Task: estimate the DFT (r2SCAN) result for the (10-10) surface of trigonal ordered ScSe0.75S0.25 in P-3m1, no. 164.
Answer: surface energy per unit area 0.8 J/m²

Q: What does r2SCAN+U give for Rb2NaFeF6 in Fm-3m?
A: The calculated smallest direct band-gap energy E_g,dir is 3.96 eV.

Q: What does DFT (PBEsol) give for the (201) surface of η2-CuAl in C2/m?
A: The E_vac − E_F is 4.3 eV.

Q: What does DFT (r2SCAN) give for orthorhombic AcCdIn2 in Pnma, no. 62?
A: The net magnetic moment μ is 0.0 Bohr magnetons per atom.

Q: What does DFT (r2SCAN) give for tetragonal BaInAlTe4 in P4/nbm, no. 125?
A: The modulus of elasticity in shear is 13 GPa and the Young modulus is 32 GPa.

Task: estimate the DFT (r2SCAN) result for orthorhombic K2SiN2 in Ibam, no. 72.
Answer: mass per unit volume 2.71 g/cm3, ΔE vs. competing phases 6 meV per atom and cohesive energy per atom 3.90 eV/atom

Task: estimate the band alignment in G0W0 (on r2SCAN's bands) result for the (10-11) surface of trigonal cadmium metaarsenate in P-31m, no. 162.
Answer: quasiparticle ionisation energy (IE) from G_0W_0 9.88 eV and G0W0 electron affinity of the most stable surface 4.96 eV

Task: estimate the r2SCAN+rVV10 result for the (001) surface of orthorhombic Y6GeS4 in Cmcm, no. 63.
Answer: surface energy per unit area 1.2 J/m²

Task: estimate the DFT (r2SCAN) result for the (151) surface of orthorhombic Nb5Ru in Cmmm, no. 65.
Answer: surface energy per unit area 2.6 J/m²

Q: What does r2SCAN+U give for double perovskite barium zinc tungstate?
A: The calculated smallest direct band-gap energy E_g,dir is 3.63 eV.

Task: estimate the r2SCAN+rVV10 result for hexagonal Y4AlN3 in P6_3/mmc, no. 194.
Answer: net magnetic moment μ 0.0 Bohr magnetons per atom

Q: What does DFT (r2SCAN) give for cubic barium stannate in Pm-3m, no. 221?
A: The ΔH_f is -2.5 eV/atom.

Task: estimate the r2SCANh result for In3AlN4 in Cm.
Answer: ΔH_f -0.4 eV/atom

Task: estimate the r2SCAN+rVV10 result for the (31-1) surface of monoclinic Ba2LaAg5Se6 in C2/m, no. 12.
Answer: surface energy per unit area 0.6 J/m²

Task: estimate the DFT (r2SCAN) result for rhombohedral Pb8Te in R-3m, no. 166.
Answer: volume 31 Å^3/atom

Q: What does DFT (r2SCAN) give for Hf2TaC3 in C2/m?
A: The bulk modulus B_0 is 278 GPa.

Task: estimate the r2SCAN+rVV10 result for TaXe8I7F56 in I4.
Answer: net magnetic moment μ 0.0 Bohr magnetons per atom

Q: What does the study of a magnetic slab (r2SCAN) give for trigonal MnFeSi in P3m1, no. 156?
A: The increase in the most magnetic element's local moment at the surface is 1.44 μB.

Task: estimate the DFT (r2SCAN) result for the (001) surface of tetragonal Zn2HfO4 in P4_122, no. 91.
Answer: surface energy per unit area 1.2 J/m²

Task: estimate the DFT (r2SCAN) result for tetragonal PdGe2 in I4/mcm, no. 140.
Answer: net magnetic moment μ 0.0 Bohr magnetons per atom

Q: What does DFT (PBEsol) give for orthorhombic LaRhGe in Pnma, no. 62?
A: The ΔH_f is -0.9 eV/atom.

Task: estimate the DFT (r2SCAN) result for the (100) surface of orthorhombic YPtZn in Pnma, no. 62.
Answer: surface energy per unit area 1.4 J/m²

Q: What does DFT (r2SCAN) give for LiNbO3-type lithium tantalate?
A: The modulus of elasticity in shear is 93 GPa and the Young modulus is 226 GPa.
In the lab, it shows a shear modulus of 92.02 GPa (trigonal, 298 K, Hill average of single-crystal elastic constants) and a Young's modulus of 200 GPa (approximate value).

Q: What does DFT (r2SCAN) give for orthorhombic NdMgNi4H4 in Pmn2_1, no. 31?
A: The mass per unit volume is 6.74 g/cm3, the ΔE vs. competing phases is 78 meV per atom and the total DOS at the Fermi energy is 0.20 per eV per atom.